Simulation summary

| crystal | symmetry | system | theory | remark | result | measured |
|---|---|---|---|---|---|---|
| K4HgGa12Sb4P6 | I-43m | - | r²SCAN | - | enthalpy of formation -0.39 eV/atom | - |
| cobalt dioxide (CoO2) | Pbcn | - | r²SCAN | - | r2SCAN full-QHA average linear CTE at 300 K 6.1 10⁻⁶/K; absolute ratio of negative- to positive-Grüneisen mode contributions to thermal expansion at 300 K, calculated with r²SCAN 0.00 %; mean linear CTE mismatch with 11 × 10⁻⁶/K (300–1000 K, r2SCAN) 2.9 10⁻⁶/K | - |
| palladium telluride Pd7Te3 | C2/m | - | r²SCAN | - | shear modulus 24 GPa; modulus of elasticity 66 GPa | - |
| NaBiGeS4 | P4/nnc | - | r²SCAN+rVV10 | - | enthalpy of formation -0.60 eV/atom | - |
| lanthanum heptatantalate (LaTa7O19) | Amm2 | - | r²SCAN | - | volume 12.7 Å^3/atom | - |
| Cs7AgPb8 intermetallic | Pa-3 | temperature: 300 | Boltzmann equation in r²SCAN+rVV10 | - | mean relative phonon linewidth at 300 K (BTE, r2SCAN) 12.60 % | - |
| silver indium gallium selenide Ag3InGa2Se6 | I-4 | - | derived from AMSET without the carriers' screening of phonons (r²SCAN's bands fitted to HSE06's, with spin-orbit coupling), and from the phonons' Boltzmann equation (r²SCAN+rVV10) | - | ZT_max (n-type, T = 600 K, κ_ph scaled from 300 K) 0.69 | - |
| tin arsenide Sn3As4 | P-43m | - | HSE06 | - | calculated energy band gap 1.04 eV | - |
| zinc-blende mercury selenide | - | - | r²SCAN+rVV10 | - | B_0 53 GPa | bulk modulus = 50 GPa (zincblende) |
| Ba4HfAs4 | P-43n | (100) surface | r²SCAN+rVV10 | may be polar | E_surf 0.70 J/m^2 | - |
| Ca3Hg3Sb4 | P21/m | - | r²SCAN | - | enthalpy of formation -0.62 eV/atom | - |
| BiTiTaO6 | Pna21 | - | HSEsol | - | volume 12.0 Å^3/atom | - |
| hafnium vanadium oxide HfV3O9 | Cmc21 | - | r²SCAN+U | - | enthalpy of formation -2.68 eV/atom | - |
| scandium nickel germanide ScNi2Ge | Fm-3m | - | r²SCAN with the coupling to phonons | - | r2SCAN Sommerfeld coefficient 11.05 mJ/(mol K²) | - |
| Cs3VO4 | Pmmn | (012) surface | r²SCAN | - | E_surf 0.22 J/m^2 | - |
| scandium selenide ScSe2 | C2/m | temperature: 300 | Boltzmann equation in PET-MAD, on a structure that the potential relaxed and DFT didn't | - | κ_C/(κ_P + κ_C) at 300 K (phonon BTE, ML potential) 2.60 %; Γ_4ph/Γ_total of heat-carrying modes (300 K, BTE, ML potential) 8.7 %; MLIP-BTE mean free path Λ_50 at 50% thermal conductivity accumulation at 300 K 20.9 nm; a-axis lattice thermal conductivity at 300 K (BTE, machine-learned potential) 2.05 W m⁻¹ K⁻¹; lattice contribution to the thermal conductivity along b at 300 K (Boltzmann transport, ML interatomic potential) 6.81 W m⁻¹ K⁻¹; c-axis phonon thermal conductivity κ_ph at T = 300 K (Boltzmann transport equation, MLFF) 6.05 W m⁻¹ K⁻¹ | - |
| Si7As5 | P2/m | - | r²SCAN | - | volume 24.9 Å^3/atom | - |
| NaTaTeO6 | Imma | - | r²SCAN | - | enthalpy of formation -2.05 eV/atom | - |
| GeAt2 | P-3m1 | - | HSE06, on the structure from r²SCAN+rVV10 | - | optical dielectric constant ε_∞ calculated with HSE06 8.99 | - |
| Co3Ni7 intermetallic | C2/m | - | r²SCAN | - | net spin moment 1.08 μB per atom | - |
| copper gallium silicide Cu37Ga9Si6 | R3m | (01-12) surface plane | PBEsol | - | E_surf 1.39 J/m^2 | - |
| titanium niobium boride Ti2NbB6 | R-3m | - | r²SCAN | - | enthalpy of formation -1.01 eV/atom | - |
| patronite VS4 | C2/c | - | r²SCAN | - | enthalpy of formation -0.66 eV/atom | - |
| V2P2O7 | C2/m | - | r²SCAN+U | - | net spin moment 0.00 μB per atom | - |
| rutile germanium dioxide | - | - | HSE06 | - | calculated minimum direct energy gap 3.82 eV; calculated band-gap energy (incl. SOC) 3.82 eV | band gap = 4.6 eV (rutile), band gap = 4.68 eV (rutile) |
| calcium iron osmium oxide Ca2FeOsO6 | Pca21 | - | r²SCAN+U | - | calculated Kane energy parameter of the lowest vertical band-to-band transition 0.05 eV; calculated offset of the absorption edge above E_g 0.04 eV; refractive-index anisotropy at 589 nm 0.704; real refractive index (589 nm) 2.60 | - |
| calcium sulfate (CaSO4) | Pmn21 | - | r²SCAN+rVV10 | - | enthalpy of formation -2.41 eV/atom | CaSO4 (orthorhombic, Cmcm): formation enthalpy = -1434.1 kJ/mol (298 K) |
| SrAs2O6 | P-31m | - | r²SCAN | - | shear modulus 66 GPa; modulus of elasticity 168 GPa | - |
| ScZr2B4N | R3m | - | r²SCAN | - | theoretical density 5.58 g cm⁻³; decomposition energy (negative if stable) 67 meV/atom; Fermi-level density of states 0.10 per eV per atom | - |
| calcium titanium oxide CaTi2O5 | Cmcm | - | HSEsol | - | net spin moment 0.00 μB per atom | - |
| thallium rhenium technetium sulfide Tl2ReTcS4 | P1 | - | r²SCAN+rVV10 | - | enthalpy of formation -0.60 eV/atom | - |
| PdBe4 intermetallic | I4/m | - | r²SCAN | - | volume 9.4 Å^3/atom | - |